DFT results

- CoSi(OH)6 (P1, triclinic): r²SCAN+rVV10 total magnetic moment per atom 0.00 μB/atom